First-principles data

InGaZnO₄ (amorphous, low density, 5.53 g/cm³), O atom (neighbours Zn at 1.93 Å (which has 4 O), In at 2.05 Å (4 O), In at 2.21 Å (5 O), In at 2.59 Å (5 O); 3.42 Å from the defect) at an O vacancy holding one H (charge +1; as H on metal; the missing O was bonded to 2 In and 1 Ga; nearest metals In at 2.1 Å, In at 2.2 Å, Ga at 2.9 Å, Zn at 3.8 Å and Zn at 4.1 Å); DFT (r2SCAN) (remark: not checked against measurements; a learned potential made the glass; without the cell's charged background, about 0.2 eV higher per unit of positive charge; with the core hole its sign may differ); initial-state contribution to the O 1s binding energy shift from the average over O atoms in the defect-free film: -0.07 eV; ΔEB(O 1s, initial state) with respect to the same site in the defect-free cell: 0.19 eV
gas-phase dissociation CuCl(SMe2)⁺ → Cu(SMe2) + Cl⁺; ωB97M-V//ωB97X-D3(BJ) (remark: not checked against measurements; the double hybrid and the other functionals disagree); E_diss at 0 K: 9.17 eV
the aqueous cleavage of the Al-O bond of [Al(OH)3-OSi(OH)3]⁻ (a cluster model of a silicate of Al) by OH⁻, 3 further explicit waters, etchant at 1 mol/L, hydrolysis; ωB97M-V/SMD//B3LYP-D4 (remark: this method missed its lab check; the change with temperature is unreliable; continuum solvation is poor at so high a charge; the metal has fewer neighbors than in many solids, so may react far more easily than its film; the metal may hold too few waters; ωB97M-V's barriers on metals are below measured ones; forms with a further bridge, which can be much lower, were left out); Gibbs free energy barrier at 80 °C (largest rise from the reactants or any preceding minimum): 49.6 kJ/mol; log10 k (Eyring, per bond, k in s⁻¹, 80 °C, 1 M etchant): 5.5
atomic fluorine on the aluminum-terminated (001) facet of the CuAl₂ θ phase (one adatom per cell), slab supercell with a 144 Å² surface area per side; r2SCAN + Boltzmann transport (remark: this method missed its lab check on pure metals); diffusivity of surface scattering, 1 - p (0 if perfectly specular): 0.282; resistivity increase due to surface scattering times film thickness, per surface, for thick films: 5.61 μΩ cm nm; cross section for diffuse scattering per defect: 14.1 Å²; Δ(ρd) at 1 defect/nm², relative to the clean surface: 2.80 μΩ cm nm
the gas-phase ligand exchange TaI5 + Zn(C2H5)2 → Ta(C2H5)I4 + Zn(C2H5)I; CCSD(T)//ωB97X-D3(BJ) (remark: not checked against measurements); H(products) − H(reactants) at 298 K: -60.5 kJ/mol
gas-phase reaction AsH2(NMe2) → AsH3 + MeN=CH2; transition-state theory on PBE0-D3(BJ) (remark: not checked against measurements); base-10 logarithm of the high-pressure limiting rate constant (in s⁻¹) at 200 °C: -23.0; base-10 logarithm of the high-pressure limiting rate constant (in s⁻¹) at 300 °C: -16.6; base-10 logarithm of the high-pressure limiting rate constant (in s⁻¹) at 400 °C: -12.2
3C-SiC:As (F-43m, [As] = 3.0×10²¹ cm⁻³, 6.25% of Si sites), non-SOC calculation, ordered array of neutral impurities, host at its undoped r2SCAN lattice constants; DFT (r2SCAN) (remark: not checked against measurements); EF − EC (rigid-band approximation, undoped host at the same electron concentration): 0.960 eV; g(EF) of the undoped host in the rigid-band model at equal electron concentration: 5.6e+21 per eV per cm³
Sr₃Tl₅ (Cmcm), structure optimized with r2SCAN, axes chosen so that c > a > b; hybrid DFT (HSE06); ballistic conductance per unit area across the (111) plane: 0.250 ×10¹⁵ S/m²
hydroxylated m-ZrO₂(1̄11) with 4.5 × 10¹⁴ bridging OH/cm², reaction O-[C3H9Si]* + MoO2Cl2 → O-MoO2Cl* + [C3H9Si]Cl at a full inhibitor layer of (dimethylamino)trimethylsilane (bound by SiMe3(NMe2) + H* → SiC3H9* + C2H7N; 3.0 per nm²), less one molecule per cell,, surface cell area 1.33 nm², p = 10 Pa; transition-state theory on rev-vdW-DF2//r2SCAN+rVV10 (remark: not checked against measurements; with estimated vibrations); log10 of the net rate per site in s⁻¹ at 250 °C, ignoring competing reactions: -0.6; log10 of the net rate per site in s⁻¹ at 400 °C, ignoring competing reactions: 0.0; log10 of the net rate per site in s⁻¹ at 550 °C, ignoring competing reactions: -0.3
substitutional W on the Ti site in amorphous Ti₄₂C₁₇N₄₁, mean of the per-site values; DFT (r2SCAN) (remark: a learned potential made the glass); net Bader charge of W: 1.88 e; V_Bader(W): 11.9 Å^3; magnetic moment of W: 0.0 μ_B; nearest-neighbor distance of W: 1.98 Å
SiH(CH₃)₂(a) → SiHCH₃(a) + CH₃(a) on the iridium (111) surface; RPBE//rev-vdW-DF2 (remark: the path may rise further; only an estimate, as no saddle converged; a reactant or product has no intact minimum; further bonds break past the saddle); energy barrier for the surface reaction from the adsorbed initial state: 0.17 eV
In-Ga-Zn oxide (amorphous, 5:1:3 metal atomic ratio), In atom (with a share of the trapped electrons; neighbours O at 2.15, 2.15, 2.22 and 2.28 Å; nearest metal Ga at 2.67 Å; 2.69 Å from the defect) at interstitial H (charge -1; as a hydroxyl; nearest metals Ga at 2.4 Å, In at 2.4 Å, In at 2.7 Å, Ga at 2.9 Å and In at 2.9 Å); DFT (r2SCAN) (remark: not checked against measurements; a learned potential made the glass; the structure isn't a minimum in HSE06; metals trap two of the electrons, and in HSE06 such forms are almost never as stable as charge +1; includes a lasting rearrangement of the glass; without the cell's charged background, about 0.2 eV higher per unit of positive charge; with the core hole its sign may differ); initial-state contribution to the In 1s binding energy shift from the average over In atoms in the defect-free film: 0.56 eV; ΔEB(In 1s, initial state) with respect to the same site in the defect-free cell: 0.58 eV
beta-Si₃N₄, Al–vacancy complex (Al_Si–V_N), charge +1, spin 1/2, on the N site with 3 Si at a mean 1.73 Å, about Cs symmetry, nucleus: Al with 3 N at 1.77 Å, part of the defect, 3.46 Å from the atom with the most spin; hybrid DFT (HSE06) (remark: this charge is never the stable one; the isotropic part lacks core polarization); smallest-magnitude principal value of the ²⁷Al hyperfine tensor: 7.90 MHz; intermediate-magnitude principal value of the ²⁷Al hyperfine tensor: 8.00 MHz; largest-magnitude principal component of A(²⁷Al): 19.9 MHz
gaseous GaCl2(OMe), name: dichloro(methoxo)gallium; ωB97M-V//ωB97X-D3(BJ); Ga 4s character of the excess-electron orbital in the relaxed anion: 34 %; Ga 4p character of the excess-electron orbital in the relaxed anion: 27 %; Cl 3p character of the excess-electron orbital in the relaxed anion: 23 %; O 2p character of the excess-electron orbital in the relaxed anion: 4 %; excess-electron orbital weight outside the occupied free-atom shells (relaxed anion): 7 %; root-mean-square orbital radius r_rms of the excess electron (relaxed anion): 2.0 Å
loss of one H atom from adsorbed CH₃CHCH to the Al/Co-terminated CoAl(110) surface, leaving CH₂CHCH* and H*; harmonic transition-state theory on rev-vdW-DF2 (remark: this method missed its lab check on barriers); log10 of the forward rate constant in s⁻¹ at 200 °C: 4.0; log10 of the forward rate constant in s⁻¹ at 300 °C: 5.5; log10 of the forward rate constant in s⁻¹ at 400 °C: 6.5; log₁₀(k_−1/s⁻¹), reverse step, per site with θ = 1 for each reacting adsorbate, T = 300 °C: 3.8
rock-salt ZrN (Fm3̄m), N vacancy; DFT-PBEsol (remark: not checked against measurements); formation energy relative to the unstrained crystal at -1.5% hydrostatic volume strain: 3 meV; formation energy relative to the unstrained crystal at +1.5% hydrostatic volume strain: -10 meV; E_f(ε) − E_f(0) for biaxial strain ε = -2% in the (001) plane: -47 meV; E_f(ε) − E_f(0) for biaxial strain ε = +2% in the (001) plane: -62 meV; strain-induced shift in formation energy, uniaxial stress along [100], ε = -1%: -5 meV; strain-induced shift in formation energy, uniaxial stress along [100], ε = +1%: -11 meV
bare ruthenium(0001), reaction RuO4 → RuO4* (between the inhibitors) at a full inhibitor layer of butanal (bound by butanal → C4H7O* + ½ H2; 3.8 per nm²), supercell area of 1.57 nm²; rev-vdW-DF2//r2SCAN+rVV10 (remark: not checked against measurements; the adsorbed precursor is ionized, so this holds only at about one per cell; the inhibitors move aside, over an unknown barrier; the top may be a constrained point on the way into the layer); surface reaction barrier starting from the adsorbed state: 0.66 eV
amorphous In-Ga oxide (In:Ga = 2:1), O atom (neighbours Ga at 1.84 Å (which has 4 O), In at 2.13 Å (5 O), In at 2.28 Å (5 O), In at 2.29 Å (6 O); 2.7 Å from the defect) at an O vacancy holding one H (charge +1; as H on metal; the missing O was bonded to 2 In and 1 Ga; nearest metals In at 2.0 Å, In at 2.1 Å, Ga at 2.8 Å, In at 3.1 Å and Ga at 3.2 Å); DFT (r2SCAN) (remark: such values missed their lab check; a learned potential made the glass; includes a lasting rearrangement of the glass; the sign means little, as η is near 1); nuclear quadrupole coupling constant C_Q of ¹⁷O: 2.85 MHz; quadrupole asymmetry parameter η: 0.92
the reaction MoO((CH3)3CN)* → Mo((CH3)3CN)* + O* on Mo(110); RPBE//rev-vdW-DF2 (remark: this method puts whole depositions too far uphill; a ligand is bound by another atom than usual; a bond is so stretched that an adsorbate may be little more than its pieces); ΔrE for separately adsorbed species: -0.22 eV
gaseous Ru(CO)4(py), py: pyridine; ωB97M-V//PBE0-D3(BJ); spin multiplicity 2S+1 of the electronic ground state: 1
zinc-blende AlAs, interstitial Mo atom; DD-RSH-CAM (remark: a lower state may be missing; this method missed its lab check on levels); zero-phonon line energy E_ZPL for capture of a hole by the defect with charge 0: 1.13 eV; relaxation energy for hole capture in charge state 0: 0.19 eV; mean energy of the phonons coupled to hole capture by a centre of charge 0: 41 meV; Huang–Rhys factor S (lower bound, hole capture, q = 0): 4.8; classical NMP hole-capture barrier (initial charge state 0): 1.13 eV; emission maximum assuming radiative hole capture by a center of charge 0: 0.94 eV
Ga3≡N• dangling bond near the HfO₂/GaN(0001) interface, HfO₂/GaN interface 2, nitrogen-polar (0001̄) orientation of the GaN, 1.3 Å into the GaN; hybrid DFT (HSE06) (remark: one site in one model; a metastable level; the defect moves or rebonds away from this site; this method failed its lab check on Si and SiC; includes rebonding); configuration-coordinate difference ΔQ between the +1 and 0 charge states: 8.6 amu^½ Å
gas-phase reaction TiI4 → TiI3 + I; CCSD(T)//PBE0-D3(BJ); bond dissociation enthalpy (BDE) at 298 K: 249.1 kJ/mol
pair of neutral Co and Nb atoms in vacuum, lowest-energy state found, with respect to the isolated atoms; scalar-relativistic LDA (remark: not checked against measurements); interaction energy ΔE_int at 1.2 Å: 28.89 eV; interaction energy ΔE_int at 1.3 Å: 13.85 eV; interaction energy ΔE_int at 1.4 Å: 4.931 eV; interaction energy ΔE_int at 1.5 Å: -0.182 eV; interaction energy ΔE_int at 1.6 Å: -2.982 eV; interaction energy ΔE_int at 1.8 Å: -5.009 eV